Calculations on an extra Co atom in organosilicate glass (SiCOH) with one methyl group to each Si (Fermi level at the middle of the band gap) with DD-PBE0 on r2SCAN geometries (remark: not checked against measurements; the glass is a bond-switching model; a higher charge may be more stable) yield a minimum-energy charge state q of 1 e.